Calculations on Cr(CO)₆ at the mono-H-terminated Si(111) surface, one H per topmost Si (adsorbed without dissociation, 0.87/nm²) with rev-vdW-DF2//r2SCAN+rVV10 (remark: not checked against measurements) yield an adsorption energy (negative if bound) of -0.27 eV.
Calculations on vacancy-mediated Al diffusion in Ti₂N (dititanium nitride) (P4₂/mnm, #136) (on the Ti sublattice, in a pair with one Ti vacancy) with r2SCAN yield a magnetic moment of Al (in the lowest state) of 0.0 μB, a relaxation volume (in the lowest state) of -4.4 Å³ and a shortest Al-N distance (in the lowest state) of 1.99 Å.
With HSE06-D3(BJ)//r2SCAN+rVV10, we obtain for the reaction NH3(g) → NH2* + H* (dissociative adsorption; NH2 goes to the Ga atom and H to the N atom) at two bonded surface atoms (bare Ga and bare N) on clean Al0.25Ga0.75N(10-10) (1.29 nm² cell) (remark: not checked against measurements; one random arrangement of the alloy) a reaction energy (from the separated reactants to the product) of -2.16 eV.
Calculations on the second transition state in the aqueous cleavage of the Si-N bond of Si(NH2)3-NHSiH3 (a cluster model of silicon nitride) by NH2OH (by its O) (3 further explicit waters, etchant at 1 mol/L, associative path; at this point: H transfer) with B3LYP-D4/C-PCM yield a Si-N distance (bond to the leaving group) of 1.842 Å and a magnitude of the imaginary frequency of 233 cm-1.
Calculations on the C_Si-O_N complex in beta-silicon nitride (P6₃/m, #176) (defect charge 0, S = 1/2, N position (3 × Si, d_avg = 1.73 Å), ~Cs point symmetry) with r2SCAN on HSE06 geometries yield a net spin on all the C atoms of 0.65 electrons, a net spin on all the N atoms of 0.23 electrons, a net spin on all the O atoms of 0.00 electrons and a net spin on all the Si atoms of 0.12 electrons.
Calculations on an O atom (bonded to 1 In, 1 Ga and 1 Zn; 3.24 Å from the defect) at interstitial H (charge -1; as H on metal; nearest metals Ga at 1.6 Å, Zn at 3.0 Å, In at 3.0 Å, Zn at 3.1 Å and Ga at 3.2 Å) in a-InGaZnO₄ obtained at a quenching rate of 270 K ps⁻¹ with LAK on r2SCAN geometries (remark: such values missed their lab check; a learned potential made the glass; usually not the lowest form at this charge; includes a lasting rearrangement of the glass) yield a quadrupole coupling C_Q of ¹⁷O of 4.48 MHz.
Calculations on O at the Σ5 (310)[001] symmetric tilt grain boundary in fcc Rh (interstitial, 1.09 solute atoms per nm²) with LAK + Landauer transport (remark: the same calculation in r2SCAN missed its lab check on pure metals' clean boundaries; may not be converged) yield a specific resistance added to the clean boundary's of 0.008 fΩ m², a specific resistance of 0.510 fΩ m², a mean electron reflection probability of 54.9 % and a Landauer conductance per area of 1.075 ×10¹⁵ S/m².
With rev-vdW-DF2, we obtain for the elementary step Al(CH₃)₃Cl* + * → Al(CH₃)₃* + Cl* on Cu(111) (remark: this method puts whole depositions too far uphill) a reaction energy (each species adsorbed separately) of -0.17 eV.
Calculations on the reaction Mo((CH3)3CN)2(N(CH3)2)2* → Mo((CH3)3CN)(N(CH3)2)2* + (CH3)3CN* on Mo(110) precovered with 9.1 O per nm² (slab cell with a surface area of 1.75 nm²) with RPBE//rev-vdW-DF2 (remark: this method puts whole depositions too far uphill; the layer rearranges into a higher form than its reference, and a lower one may exist) yield a reaction energy (each species adsorbed separately) of -2.90 eV.
Calculations on an As_Hf center in HfSiO₄ (hafnium silicate) (I4₁/amd, #141) (each chemical potential set to the energy per atom of the pure element) with rev-vdW-DF2 with HSE06 band edges (remark: not checked against measurements) yield a formation energy with Fermi level in mid gap of 8.59 eV and a most stable charge with Fermi level in mid gap of -1 e.
Calculations on a Pd_Ru center in RuAl (ruthenium aluminide) (Pm3̄m, #221) with r2SCAN (remark: not checked against measurements) yield a formation energy relative to that of Pd's most stable site (extreme Ru-rich limit, where a native defect costs no energy) of 0.00 eV, a formation energy relative to that of Pd's most stable site (extreme Al-rich limit, where a native defect costs no energy) of 0.00 eV and a formation energy relative to that of Pd's most stable site (chemical potentials midway between their two extremes) of 0.00 eV.
Calculations on SiCl4 adsorbed on Si-terminated tetragonal MoSi2(112) precovered with 3.2 CH per nm² (slab cell with a surface area of 1.24 nm²) with r2SCAN+rVV10//rev-vdW-DF2 (remark: the same calculation in rev-vdW-DF2 missed its lab check on clean surfaces) yield an adsorption energy (negative if bound) of -0.50 eV and a change in adsorption energy from the clean surface (positive if weaker) of -0.07 eV.
Calculations on an isolated system of one neutral hydrogen atom and one neutral tantalum atom (pair energy minus the sum of the isolated-atom energies, lowest state found) with scalar-relativistic MP2 (remark: not checked against measurements; lacks spin-orbit coupling, which matters here) yield an interaction energy (1 Å apart) of 7.930 eV, an interaction energy (1.1 Å apart) of 3.947 eV, an interaction energy (1.2 Å apart) of 1.393 eV, an interaction energy (1.3 Å apart) of -0.219 eV and an interaction energy (1.4 Å apart) of -1.215 eV.
With scalar-relativistic LDA, we obtain for an isolated system of one neutral boron atom and one neutral scandium atom (lowest state found, head-on (180° c.m. scattering), c.m. energies) (remark: not checked against measurements) a distance of closest approach (at 1 eV) of 1.378 Å, a distance of closest approach (at 3 eV) of 1.280 Å, a distance of closest approach (at 10 eV) of 1.096 Å, a distance of closest approach (at 30 eV) of 0.911 Å, a distance of closest approach (at 100 eV) of 0.701 Å and a distance of closest approach (at 300 eV) of 0.4913 Å.
With r2SCAN+rVV10, we obtain for the reaction MoO2Cl2 → MoO2Cl* + Cl* at a full inhibitor layer of hexafluoroacetylacetone (enol) (bound by Hhfac → C5HO2F6* + ½ H2; 2.8 per nm²) on bare TiN(100) (1.78 nm² cell) (remark: not checked against measurements) a reaction energy (from the separated reactants to the adsorbed products) of 0.07 eV.
Calculations on the gas-phase reaction ZnH(OH) → Zn + H2O with CCSD(T)//PBE0-D3(BJ) (remark: not checked against measurements) yield a reaction enthalpy at 298 K of 33.3 kJ/mol.
With r2SCAN+rVV10, we obtain for Sn_6/ML-MoS₂ (ML = monolayer) (without surface reaction) (remark: this method missed its lab check) an energy of the heaped or upright form less the flat-lying form of -1.23 eV.
Calculations on the reaction SiH3CH3(g) → SiH2CH3* + H* (dissociative adsorption) at two neighbouring top atoms (bare C and bare C) on otherwise hydrogen-covered 4H-SiC(0001̄) (in-plane supercell area 0.98 nm²) with HSE06-D3(BJ)//r2SCAN+rVV10 (remark: r2SCAN+rVV10 missed its lab check on barriers; a spin crossing wasn't calculated; its electronic state is in doubt) yield an activation barrier (from the adsorbed state) of 0.33 eV, a transition-state energy (relative to the separated reactants) of -0.13 eV, a reverse barrier of 4.56 eV and an overall barrier (largest rise from any state to a later one) of 0.33 eV.
Calculations on a surface Hf atom (bonded to 3 O and 3 F, and to Cl of the adsorbate; 2.2 Å below the adsorbate-free surface's top heavy atom) beside intact adsorbed SiMe3Cl on fluorinated monoclinic HfO2(-111), with 18.3 F per nm² (coverage 0.76 per nm²) with PBEsol ΔSCF on r2SCAN+rVV10 geometries (remark: its lab check passed, but had no case like this; the surface is metastable, as it has a lower form; its calibration, in a metal, may not carry over; a bond of the surface opens; less sure for a transition metal in a compound) yield a core-level Hf 4f7/2 binding energy (from the vacuum level of the adsorbate-free surface, calibrated to one measured line) of 24.10 eV.
With r2SCAN, we obtain for wurtzite AlN with germanium substituted on 6.25% of cation sites and a compensating cation-vacancy concentration of 2.08% of cation sites (σ = 0, monodomain, single SQS configuration, Al₄₄Ge₃N₄₈) (remark: not checked against measurements) an elastic constant C11 of 387 GPa, an elastic constant C12 of 131 GPa, an elastic constant C13 of 102 GPa, an elastic constant C33 of 367 GPa and an elastic constant C44 of 118 GPa.
Calculations on an isolated system of one neutral magnesium atom and one neutral cobalt atom (lowest electronic state found, classical scattering, repulsive part of the potential, vs. center-of-mass energy) with scalar-relativistic CCSD(T) (remark: not checked against measurements; less sure, as one determinant describes the pair poorly) yield a momentum-transfer cross section (at 100 eV) of 2.78 Å², a momentum-transfer cross section (at 300 eV) of 1.63 Å², a momentum-transfer cross section (at 1000 eV) of 0.764 Å² and a momentum-transfer cross section (at 3000 eV) of 0.351 Å².
Calculations on an O atom (bonded to 1 In and 3 Zn at 1.92 to 2.14 Å) in amorphous In-Ga-Zn oxide (In:Ga:Zn = 3:1:1) (defect-free, quenched sample 1) with HSE06 on r2SCAN geometries (remark: such values missed their lab check; a learned potential made the glass) yield a quadrupole coupling C_Q of ¹⁷O of 0.97 MHz.
With r2SCAN-D4/SMD//B3LYP-D4, we obtain for the aqueous cleavage of the Si-C bond of SiF3-CH3 (a cluster model of a low-k organosilicate) by acid hydrolysis with H3O⁺ (6 further explicit waters, etchant at 1 mol/L, associative path) (remark: this method missed its lab check; probably too high, as the hydronium must stay beside the bond) a Gibbs energy barrier at 25 °C (largest rise from the reactants or any minimum reached first) of 138.2 kJ/mol and a log10 of the Eyring rate per bond in s⁻¹ (25 °C, 1 mol/L of etchant) of -11.4.
Calculations on SiH₂N(C(CH₃)(NCH(CH₃)₂))(CH(CH₃)₂) adsorbed on a CoSi₂(111) slab terminated by Si atoms with rev-vdW-DF2 (remark: this method missed its lab check) yield a formation energy (against CH4(g), NH3(g), SiH4(g) and H2(g)) of 4.38 eV.